Computed values

With PET-OMat-S (machine-learned potential), we obtain for hexagonal BaPd2 (P6/mmm) a ΔH_f of -0.5 eV atom⁻¹. Calculations on monoclinic Pb5GeTe6 (C2/m) with LDA (remark: doubtful: it includes the strain energy of another functional's geometry) yield a ΔH_f of -0.3 eV atom⁻¹. With r2SCAN+rVV10+SOC, we obtain for orthorhombic CaPdAu (Imma) a ΔH_f of -0.7 eV atom⁻¹. Calculations on trigonal RhCu2Al2 (P3m1) with HSE06 yield a ΔH_f of -0.4 eV atom⁻¹. Calculations on trigonal Lu3Sb2S (P-3m1) with r2SCAN+SOC yield a ΔH_f of -1.5 eV atom⁻¹. Calculations on rhombohedral HfTeH2 (R3m) with PBEsol yield a ΔH_f of -0.6 eV atom⁻¹. With PBEsol, we obtain for tetragonal Ti2Nb2Ru (I4/mmm) a ΔH_f of -0.3 eV atom⁻¹. Calculations on trigonal HfW3S6Te2 (P3m1) with rVV10 yield a ΔH_f of -0.7 eV atom⁻¹. Calculations on orthorhombic Al4BSb5 (Imm2) with r2SCAN+rVV10 yield a ΔH_f of 0.0 eV atom⁻¹. Calculations on trigonal Ge3S3Se2Te (P3m1) with HSE06 (remark: doubtful: it includes the strain energy of another functional's geometry) yield a ΔH_f of -0.1 eV atom⁻¹. With WC, we obtain for rhombohedral B4AlN2As3 (R3m) (remark: doubtful: it includes the strain energy of another functional's geometry) a ΔH_f of -0.3 eV atom⁻¹. Calculations on tetragonal CaNiAuSi2 (I-4m2) with HSE06 yield a ΔH_f of -0.5 eV atom⁻¹. With LDA, we obtain for K4GaB3C4 (Imm2) (remark: doubtful: it includes the strain energy of another functional's geometry) a ΔH_f of 0.4 eV atom⁻¹. With r2SCAN, we obtain for trigonal In5GaP5As (P3m1) a ΔH_f of -0.4 eV atom⁻¹. With r2SCAN, we obtain for orthorhombic Li2Pd3O4 (Immm) a ΔH_f of -1.1 eV atom⁻¹. With SCAN+rVV10, we obtain for trigonal MnNiPdSe6 (P312) (remark: not the ground state) a ΔH_f of -0.4 eV atom⁻¹. Calculations on rhombohedral IrAlF6 (R-3) with PBEsol yield a ΔH_f of -2.4 eV atom⁻¹. Calculations on rhombohedral CoNi3 (R-3m) with PET-OMat-S (machine-learned potential) yield a ΔH_f of 0.0 eV atom⁻¹. With HSE06, we obtain for tetragonal Rb2KIrCl6 (I4/m) a ΔH_f of -1.6 eV atom⁻¹. With LDA, we obtain for chalcopyrite zinc silicon nitride a ΔH_f of -1.1 eV atom⁻¹. With HSE06, we obtain for trigonal Co3NiCu8 (P-3m1) a ΔH_f of 0.0 eV atom⁻¹. Calculations on tetragonal CsRbMgSe2 (I-4m2) with HSE06 yield a ΔH_f of -0.9 eV atom⁻¹. With WC, we obtain for Ag2AlGaS4 (I-4) a ΔH_f of -0.7 eV atom⁻¹. With r2SCAN+D3(BJ), we obtain for trigonal ZrTiSnS6 (P3m1) a ΔH_f of -1.3 eV atom⁻¹. With r2SCAN, we obtain for Ta2GeC (P63/mmc) a ΔH_f of -0.6 eV atom⁻¹. Calculations on GaAl5N5Sb (R3) with r2SCAN+D3(BJ) (remark: doubtful: it includes the strain energy of another functional's geometry) yield a ΔH_f of -0.8 eV atom⁻¹. With PBEsol, we obtain for cubic Li6PO5F (F-43m) a ΔH_f of -2.3 eV atom⁻¹. Calculations on tetragonal AgCu2AuSn2 (I4mm) with HSE06 yield a ΔH_f of 0.0 eV atom⁻¹. Calculations on orthorhombic ordered Ga0.5Al0.5P (Pmm2) with vdW-DF2 (remark: doubtful: it includes the strain energy of another functional's geometry) yield a ΔH_f of -0.6 eV atom⁻¹. Calculations on tetragonal SrPt2As2 (I4/mmm) with PBEsol yield a ΔH_f of -0.7 eV atom⁻¹. With LDA, we obtain for tetragonal Zn3WN4 (I-42m) a ΔH_f of -0.8 eV atom⁻¹. Calculations on monoclinic ordered Al0.75Ga0.25O (C2) with r2SCAN+D3(BJ)-ATM yield a ΔH_f of -2.4 eV atom⁻¹.